{"compound": "Y3InN4", "space_group": "No. 47", "method": "DFT-PBEsol", "remark": "doubtful", "orientationally averaged electronic relative permittivity εr,∞": 10.49}
{"compound": "YScF6", "space_group": "No. 5", "method": "DFT-PBEsol", "cell length a [Å]": 5.937, "b-axis length [Å]": 5.937, "cell length c [Å]": 8.345, "D_calc [g/cm3]": 2.798, "nearest-neighbor distance averaged over all atoms [Å]": 2.058, "avg. distance from Sc to its 6 NNs [Å]": 2.063}
{"compound": "Fe2AsI", "space_group": "P4mm", "method": "rev-vdW-DF2", "cell length a [Å]": 3.589, "cell length c [Å]": 6.132}
{"compound": "rock-salt PbSe", "space_group": "Fm-3m", "system": "(001) surface, 6.2 Å film", "method": "DFT-r2SCAN", "calculated min. direct gap [eV]": 1.690, "lab value": "bulk PbSe (rocksalt, Fm-3m): smallest direct gap 0.29 eV (300 K, direct)"}
{"compound": "ordered Ge1.5Sn0.5SiN4", "space_group": "No. 6", "method": "PW91", "electron effective mass m* [m0]": 0.31}
{"compound": "MnBiFe2O6", "space_group": "No. 146", "method": "DFT-PBE", "remark": "not the ground state; doubtful: it includes the strain energy of another functional's geometry", "formation energy [eV per atom]": -1.1}
{"compound": "Mo5B2Si", "space_group": "No. 69", "system": "germanium atom occupying a silicon lattice site (Ge_{Si}), substitution level 1/4", "method": "DFT-PBEsol", "substitution energy [eV]": 0.9}
{"compound": "MoSe2", "system": "nanosheet", "method": "GLLB-SC", "calculated bandgap [eV]": 2.0}
{"compound": "LiGaGe-type LiZnSb", "system": "(10-10) surface plane, 15.5 Å slab", "method": "PET-MAD-S 1.6+D3(BJ) (machine-learned potential)", "specific surface energy [J/m^2]": 1.2}
{"compound": "Sn", "system": "film, in (100) orientation,, roughly 9 Å in thickness, outermost Sn sites occupied by Si", "method": "DFT-PBE", "density of electronic states g(E) within roughly 0.2 eV on either side of the Fermi level [states/eV per atom]": 0.620}
{"compound": "CsKSnCl6", "space_group": "No. 216", "system": "(110) surface plane, 7.4 Å slab", "method": "DFT-PBE", "electron affinity χ [eV]": 4.4}
{"compound": "InTe", "space_group": "C2/m", "system": "(010) surface, 8.9 Å film", "method": "DFT-PBEsol", "specific surface energy [J/m^2]": 0.3}
{"compound": "1T-HfSe2", "space_group": "No. 164", "system": "nanosheet, 2 monolayers", "method": "PET-OMat-S+D3(BJ) (machine-learned potential)", "energy of cleavage [J/m^2]": 0.4}
{"compound": "WMoN", "space_group": "I41md", "system": "(110) surface, 6.0 Å film", "method": "DFT-PBEsol", "nearest-neighbor distance averaged over all atoms [Å]": 1.994, "distance between the top and bottom atomic planes of the slab [Å]": 4.865, "minimum distance between any two atoms [Å]": 1.913}
{"compound": "Cu4NH", "space_group": "P-42m", "system": "neutral Li interstitial, under +1.2% of biaxial strain in the (001) plane, 24-atom cell, from the pure elements", "method": "DFT (LDA)", "remark": "doubtful: it includes the strain energy of another functional's geometry", "defect formation energy [eV]": -0.9}
{"compound": "In3Al3As5P", "space_group": "Cm", "method": "DFT-PBEsol", "directional harmonic mean hole mass ⟨1/mh*⟩⁻¹ [m0]": 0.159, "ΔH_mix relative to InAlAs2 (Cm) and InAlP2 (Cm) [meV per atom]": 2.576}
{"compound": "CdTe", "system": "(110) surface plane, 14.0 Å slab", "method": "DFT-PBE", "IP [eV]": 5.3, "lab value": "ionisation energy 5.78 eV ((110) face, photothreshold)"}
{"compound": "Sn2SSe3", "space_group": "Pc", "method": "TPSS", "directional harmonic mean hole mass ⟨1/mh*⟩⁻¹ [m0]": 1.355}
{"compound": "WAsBr", "space_group": "No. 186", "system": "nanosheet, 1-layer", "method": "rev-vdW-DF2", "remark": "doubtful", "electron affinity χ [eV]": 5.3}
{"compound": "Si2CGe", "space_group": "No. 31", "system": "(100) surface plane, 5.1 Å slab", "method": "DFT-PBEsol", "specific surface energy [J/m^2]": 1.4}
{"compound": "Si3GeO8", "space_group": "P-4m2", "method": "DFT-PBEsol", "mean atomic volume [A^3/atom]": 18}
{"compound": "ordered Na0.5Li0.5C", "space_group": "No. 44", "system": "(100) surface plane, 8.1 Å slab", "method": "r2SCAN+D3(BJ)", "remark": "doubtful: it includes the strain energy of another functional's geometry", "specific surface energy [J/m^2]": 0.4}
{"compound": "Lu2ScAlO6", "space_group": "R3", "method": "DFT-PBEsol", "mean atomic volume [A^3/atom]": 12}
{"compound": "SnO", "space_group": "No. 31", "system": "nanosheet, 1-layer", "method": "SCAN", "IP [eV]": 5.7, "lab value": "SnO (P4/nmm): ionisation energy 4.65 eV (film, p-type, measured in air, photoelectron spectroscopy in air)"}